Calculated properties

According to vdW-DF-cx, Hf₃S₅Te [P31m, trigonal] has a hole mass (harmonic mean over directions) of 0.350 m_e.